Simulation summary

TaTiCo4Al4 (Cmmm) by rVV10+SOC (remark: doubtful: it includes the strain energy of another functional's geometry) => ΔE_mix vs. I4/mmm TiCo2Al2 and I4/mmm TaCo2Al2 -6.771 meV atom⁻¹